{"formula": "Cs2CdGe4", "sg": "Imm2", "case": "gap: HSE06, wavelength: 1550, thickness: 500", "xc": "an independent-particle absorption spectrum (r²SCAN+rVV10, shifted to HSE06's gap)", "remark": "on HSE06's gap", "optical absorption coefficient α at 1550 nm [per μm]": 0.00, "maximum theoretical power conversion efficiency (PCE) of a solar absorber layer 500 nm thick [%]": 14.6, "n(1550 nm)": 2.78, "refractive-index anisotropy at 1550 nm": 0.671}